Simulation summary

We ran rMS-RPBEl on FeCu4Se4 in I-42m and found that its density of states within about 0.4 eV of the Fermi level is 0.365 states/eV per atom, its spin polarisation near the Fermi level is 49.76 % and its largest spin moment on one atom is 3.235 μB.
When Ag_{Cu} in Rh3Cu in I4/mmm (1 in 8) is calculated with DFT-PBEsol, the density of states within about 0.4 eV of the Fermi level is 1.216 states/eV per atom.
When Au_{Zn}^{0} in RuAuZn2 in P4/mmm (32-atom cell) is calculated with hybrid DFT (HSE06), the density of states within about 0.4 eV of the Fermi level is 0.278 states/eV per atom.
We ran r2SCAN+SOC on Ti_{Nb} in NbRh2Pt in P4/mmm (1 in 8) and found that its density of states within about 0.4 eV of the Fermi level is 0.561 states/eV per atom.
When a neutral Cr vacancy (next to 4 C and 2 N) in CrTiCN in P-1 (32-atom cell) is calculated with DFT (r2SCAN), the density of states within about 0.4 eV of the Fermi level is 0.229 states/eV per atom, the spin polarisation near the Fermi level is 2.28 %, the net spin moment of the cell is 1.664 μB and the largest spin moment on one atom is 2.456 μB.
We ran DFT (r2SCAN) on a neutral In-on-As antisite in Ta4InC2As in P-6m2 (32-atom cell) and found that its density of states within about 0.4 eV of the Fermi level is 0.351 states/eV per atom.
We ran r2SCAN+SOC on Ta_{i}^{0} in TaPt2SSe5 in P3m1 (36-atom cell) and found that its density of states within about 0.4 eV of the Fermi level is 0.357 states/eV per atom.
We ran HSEsol on Hf2Mn3Ga in R-3m and found that its density of states within about 0.4 eV of the Fermi level is 0.587 states/eV per atom.